First-principles data

Sr2ZrTiO6 (space group P4/mmm)
functional: PBE0
calculated energy gap: 4.68 eV

GaIn5N6 (space group Amm2)
functional: LAK
calculated energy gap: 0.51 eV

trigonal ordered Cs0.5K0.5Br (space group P-3m1), (0001) biaxial strain, ε = +0.75%
functional: GW (G0W0@PBE)
calculated energy gap: 6.66 eV

Sn2SSe3 (space group P3m1), at 6 GPa
functional: hybrid DFT (HSE06)
calculated energy gap: 0.65 eV